First-principles data

Ga2AlPSb2 [P3m1]; r²SCAN; lowest optical phonon frequency at Γ (imaginary shown as negative): 47.48 cm-1
Mg2SiGeN4 [Pc]; LMBJ; hole effective mass (harmonic mean over directions): 1.998 m_0
NbMnFeSn [F-43m]; optPBE-vdW; polycrystalline longitudinal sound velocity: 5.975 km/s; S-wave velocity of the polycrystalline material: 3.283 km/s; Debye temperature from elastic constants: 445.8 K
4H-SiC, biaxially strained by -0.5% in the (10-10) plane; GGA-PBEsol; computed direct gap Eg,dir: 3.221 eV; vs observed: unstrained SiC (cubic, F-43m): smallest direct gap 6.0 eV (300 K)
CaPd2Ge2 [I4/mmm]; GGA-PBEsol; volume: 18.4 Å3/atom
ordered In0.2Ga0.8As0.4Sb0.6 [Imm2], biaxially strained by +2% in the (001) plane; HISS; computed direct gap Eg,dir: 0.755 eV; strain energy per atom: 6.857 meV per atom; half-trace of the in-plane stress tensor (compression negative): 1.993 GPa
La2CuAuZn4Ge2 [Amm2]; HSE12s; electronic DOS in a window of about ±0.4 eV centered on the Fermi energy: 0.337 states/eV per atom; energy relative to the composition-weighted average of LaAuZn2Ge and LaCuZn2Ge in their I4mm forms: 0.060 meV per atom
Ca2CuNiGe2 [P-4m2]; PET-OMat-S (machine-learned potential) (remark: without LO-TO splitting); highest phonon wavenumber at q = 0 (without LO–TO splitting): 219 cm-1
ScAgCuIn [F-43m], biaxially strained by +2% in the (001) plane; GGA-PBEsol (remark: without LO-TO splitting); highest phonon wavenumber at q = 0 (without LO–TO splitting): 220 cm-1
half-Heusler ScRhTe, +2.25% (001) biaxial strain, out-of-plane dimension fixed; mBJ; computed direct gap Eg,dir: 0.742 eV
ScZrAu6 [P4/mmm]; vdW-DF3-opt1 (remark: doubtful: it includes the strain energy of another functional's geometry); ΔEf: -0.38 eV per atom
Mg2ZnCdHf2O8 [Imm2], on the lattice of Mg2ZnCdPt2O8; GGA-PBEsol; lowest optical phonon frequency at Γ (imaginary shown as negative): 63.43 cm-1